DFT results

compound & symmetry & case & theory & remark & result \\
\hline
AlAs & - & interstitial magnesium & r2SCAN with HSE06 band edges & a further charge may be stable; a lower state may be missing & highest stable charge state 2 e \\
Ru & P63/mmc & free-standing 0.47 nm thick (10-10) film, 4 atomic layers, both faces Ru-terminated and cut 0.78 Å above the next layer & PBEsol on rescaled r2SCAN geometries & - & N(E_F) 1.37 states/(eV atom) \\
N vacancy close to the Si(001)/Si₂N₂O interface & - & site in the amorphous Si₂N₂O film, 0.7 Å off interface 2, CN = 3 (Si) & HSE06 & one site in one model; one charge is only metastable; the defect moves or rebonds away from this site; this method missed its lab check & thermodynamic transition level ε(+1/-1) relative to the valence band maximum of amorphous Si₂N₂O 2.91 eV; depth of the (+1/-1) defect level below the conduction band edge of amorphous Si₂N₂O 2.10 eV \\
Ga/La co-substituted wurtzite AlN with cation-site fractions of 12.5% Ga and 12.5% La & - & unstressed, disorder represented by a single Al₃₆Ga₆La₆N₄₈ quasirandom cell & PBEsol & the same calculation in r2SCAN+rVV10 missed its lab check & ε∞ (E ⊥ c) 5.59; ε_∞ parallel to c 5.73 \\
amorphous ternary oxide containing indium and zinc in a mole ratio of 1 to 3 & - & In atom (neighbours O at 2.07, 2.14, 2.15, 2.18 and 2.28 Å; H at 2.30 Å; nearest metal Zn at 2.97 Å; 2.3 Å from the defect) at an O vacancy holding two H (charge +1; as two H on metals; the missing O was bonded to 1 In and 3 Zn; nearest metals Zn at 1.9 Å, Zn at 2.1 Å, Zn at 2.2 Å, In at 2.4 Å and Zn at 3.0 Å) & LAK on r2SCAN geometries & a learned potential made the glass; the structure isn't a minimum in HSE06; the isotropic part lacks core polarization; this form is never the stable one in HSE06 & a_iso(¹¹⁵In) -22.2 MHz; smallest-magnitude principal value of the ¹¹⁵In hyperfine tensor -17.4 MHz; second-strongest principal hyperfine coupling to the indium-115 nucleus -24.3 MHz; ¹¹⁵In HFCC (largest-magnitude principal component) -25.0 MHz \\
the reaction AlH(CH3)Br* → AlHBr* + CH3* on Al-terminated γ-TiAl(110) & - & - & harmonic transition-state theory on optB88-vdW//rev-vdW-DF2 & the same calculation in rev-vdW-DF2 missed its lab check on barriers & log10 of the forward rate coefficient in s⁻¹ at 200 °C 8.0; log10 of the forward rate coefficient in s⁻¹ at 300 °C 8.8; log10 of the forward rate coefficient in s⁻¹ at 400 °C 9.3; log10 k_b (s⁻¹ per site, unit coverages) at 300 °C 11.4; log10 of the reactive sticking probability at 300 °C 0.0 \\
a-InGaZnO₄ obtained at a quenching rate of 3 K ps⁻¹ & - & In atom (bonded to 6 O; 2.32 Å from the defect) at interstitial H (charge -1; as a hydroxyl; nearest metals In at 2.3 Å, Ga at 2.5 Å, In at 2.5 Å, Ga at 2.8 Å and Zn at 3.0 Å) & HSE06 on r2SCAN geometries & such values missed their lab check, which had only other elements; a learned potential made the glass; metals trap two of the electrons, and in HSE06 such forms are almost never as stable as charge +1 & nuclear quadrupole interaction constant C_Q(¹¹⁵In) -169 MHz \\
Hf₀.₅Zr₀.₅O₂:Be (3.12 cat%) in the monoclinic P21/c phase with compensating V_O on 1.56% of sites & - & +2% biaxial strain relative to the polar phase's (001) plane, lowest-energy orientation for this phase, one Zr₁₆Hf₁₅BeO₆₃ SQS cell & r2SCAN+rVV10 & - & density (ρ) 7.696 g/cc; effective infrared-active mode frequency 350 cm-1 \\
the gas-phase dissociative electron attachment e⁻ + SiH(OMe)2 → Si(OMe)2 + H⁻ & - & - & ωB97M-V//ωB97X-D3(BJ) & not checked against measurements & thermochemical threshold at 0 K 0.79 eV \\
Cl-terminated Si(001)-(2×1) with one subsurface Ge atom directly below the reaction site & - & reaction H2(g) + Cl* → H* + HCl(g) (exchange with a surface group; the two bonds swap partners) at a surface Si atom, slab model with a 2.36 nm² lateral cell & transition-state theory on ωB97M-V//r2SCAN+rVV10 with a CCSD(T) cluster correction & not checked against measurements & log10 of the number of barrier crossings per second per free site from the gas at 1 Torr, 400 °C -12.1; log10 of the number of barrier crossings per second per free site from the gas at 1 Torr, 600 °C -8.3; log10 of the number of barrier crossings per second per free site from the gas at 1 Torr, 800 °C -6.0; log10 of the number of barrier crossings per second per free site from the gas at 1 Torr, 1000 °C -4.3 \\
gaseous BEt2Cl & - & name: chlorodiethylborane & ωB97X-D3(BJ) & - & distance from central B to ligand C 1.570 Å; boron–chlorine distance 1.775 Å; C-B-C bond angle 124 degrees; smallest angle subtended at boron by its carbon and chlorine neighbours 117 degrees; maximum bond angle θ(C-B-Cl) 119 degrees \\
gas-phase protolysis Cu(acac)2 + HCl → Cu(acac)Cl + Hacac & - & Hacac: acetylacetone (enol), acac: acetylacetonate & ωB97M-V//ωB97X-D3(BJ) & - & Eckart tunnelling factor κ at 100 °C for the highest TS 1; Eckart tunnelling factor κ at 200 °C for the highest TS 1; Eckart tunnelling factor κ at 300 °C for the highest TS 1; Eckart tunnelling factor κ at 400 °C for the highest TS 1 \\